Computed values

dehydrated amorphous SiO2 with strained, exposed Si sites and 1.4 free OH/nm², Cl atom (bonded to Mo, and to Si of the surface) of intact adsorbed MoOCl4, coverage 0.69 per nm² by r2SCAN ΔSCF on r2SCAN+rVV10 geometries (remark: its lab check passed, but had no case like this; one small patch, and a learned potential made the glass; the surface is metastable, as it has a lower form; at best metastable, as a reacted form is lower) -> Cl 2p3/2 core ionization energy (relative to the vacuum level of the surface with no adsorbate, calibrated using one experimental peak) 206.26 eV
adsorbate-free W (110) facet, Cl atom (bonded to 3 W of the surface) of the adsorbed product of the step HfCl4 → HfCl3* + Cl*, coverage 0.88 per nm² by PBEsol ΔSCF on r2SCAN+rVV10 geometries (remark: its lab check passed, but had no case like this; the product may have lower forms) -> binding energy E_b of the chlorine 2p3/2 level with respect to the Fermi energy after calibration to one experimental line 199.69 eV
adsorbate-free Ru (0001) facet, Cl atom (bonded to Si, and to Ru of the surface; one of 3 alike) of intact adsorbed SiHCl3, coverage 0.99 per nm² by PBEsol ΔSCF on r2SCAN+rVV10 geometries (remark: its lab check passed, but had no case like this; at best metastable, as a reacted form is lower) -> binding energy E_b of the chlorine 2p3/2 level with respect to the Fermi energy after calibration to one experimental line 200.58 eV
β-Si3N4(0001) with 6.0 NH2 and 6.0 NH per nm², Cl atom (bonded to Si; one of 2 alike) of intact adsorbed SiCl2, coverage 0.67 per nm² by HSE06 ΔSCF on r2SCAN+rVV10 geometries (remark: its lab check passed, but had no case like this; at best metastable, as a reacted form is lower) -> Cl 2p3/2 core ionization energy (relative to the vacuum level of the surface with no adsorbate, calibrated using one experimental peak) 202.61 eV
fluorine-passivated Si(100)-2×1 surface with a single F on every dimer atom, Cl atom (bonded to Si of the surface) of reacted AlCl3 (split into AlCl2F (with F from the slab, on F) and Cl (on Si)), coverage 0.85 per nm² by HSE06 ΔSCF on r2SCAN+rVV10 geometries (remark: its lab check passed, but had no case like this; other products may be lower) -> Cl 2p3/2 core ionization energy (relative to the vacuum level of the surface with no adsorbate, calibrated using one experimental peak) 205.45 eV
amorphous Al2O3 with 7.2 OH per nm², Cl atom (in C3H7Cl2Si; bonded to Si; one of 2 alike) of reacted Si(nPr)Cl3 (split into C3H7Cl2Si (on O) and Cl (with no bond to the surface)), coverage 0.90 per nm² by HSE06 ΔSCF on r2SCAN+rVV10 geometries (remark: its lab check passed, but had no case like this; one small patch, and a learned potential made the glass; the surface is metastable, as it has a lower form; other products may be lower) -> Cl 2p3/2 core ionization energy (relative to the vacuum level of the surface with no adsorbate, calibrated using one experimental peak) 205.30 eV
Ir(111) with a quarter monolayer of O adsorbed at fcc hollows in a (2×2) pattern, Cl atom (bonded to Ta; Cl-Ta 2.34 Å) of intact adsorbed TaCl5, coverage 0.98 per nm² by RPBE ΔSCF on r2SCAN+rVV10 geometries (remark: its lab check passed, but had no case like this; at best metastable, as a reacted form is lower; a bond of the surface opens) -> binding energy E_b of the chlorine 2p3/2 level with respect to the Fermi energy after calibration to one experimental line 197.60 eV
bare non-crystalline InGaZnO4, Cl atom (bonded to Ga of the surface) of reacted SiHCl3 (split into Cl2HSi (on O and Zn) and Cl (on Ga)), coverage 0.86 per nm² by r2SCAN ΔSCF on r2SCAN+rVV10 geometries (remark: its lab check passed, but had no case like this; one small patch, and a learned potential made the glass; other products may be lower) -> Cl 2p3/2 core ionization energy (relative to the vacuum level of the surface with no adsorbate, calibrated using one experimental peak) 204.73 eV
RuAl(110) (clean surface), Cl atom (bonded to Si, and to Ru of the surface; one of 2 alike) of intact adsorbed SiH2Cl2, coverage 1.00 per nm² by PBEsol ΔSCF on r2SCAN+rVV10 geometries (remark: its lab check passed, but had no case like this; at best metastable, as a reacted form is lower) -> binding energy E_b of the chlorine 2p3/2 level with respect to the Fermi energy after calibration to one experimental line 200.53 eV
adsorbate-free Mo (110) facet, Cl atom (bonded to 3 Mo of the surface; one of 2 alike) of reacted TiCl4 (split into Cl2Ti (on Mo) and 2 × Cl (on Mo)), coverage 0.89 per nm² by PBEsol ΔSCF on r2SCAN+rVV10 geometries (remark: its lab check passed, but had no case like this; other products may be lower) -> binding energy E_b of the chlorine 2p3/2 level with respect to the Fermi energy after calibration to one experimental line 199.52 eV
pristine NiSi(010) in the Pnma setting with b as the smallest lattice parameter, Cl atom (bonded to Si of the surface) of reacted SiMeCl3 (split into CH3Cl2Si (on Ni and Si) and Cl (on Si)), coverage 0.89 per nm² by RPBE ΔSCF on r2SCAN+rVV10 geometries (remark: its lab check passed, but had no case like this; the thin slab distorts; the surface is metastable, as it has a lower form; other products may be lower) -> binding energy E_b of the chlorine 2p3/2 level with respect to the Fermi energy after calibration to one experimental line 198.73 eV
(111)-oriented CoSi2 with a bare surface ending in the atomic planes Si, Co, Si, Cl atom (bonded to Al, and to Si of the surface; one of 2 alike) of intact adsorbed AlCl3, coverage 0.91 per nm² by RPBE ΔSCF on r2SCAN+rVV10 geometries (remark: its lab check passed, but had no case like this) -> binding energy E_b of the chlorine 2p3/2 level with respect to the Fermi energy after calibration to one experimental line 199.03 eV
hydroxylated m-HfO2(-111) with terminal and bridging OH coverages of 2.3 and 2.3 nm⁻², Cl atom (in Cl3Zr; bonded to Zr) of reacted ZrCl4 (split into Cl3Zr (on Hf and O) and Cl (on Hf)), coverage 0.76 per nm² by HSE06 ΔSCF on r2SCAN+rVV10 geometries (remark: its lab check passed, but had no case like this; other products may be lower) -> Cl 2p3/2 core ionization energy (relative to the vacuum level of the surface with no adsorbate, calibrated using one experimental peak) 203.34 eV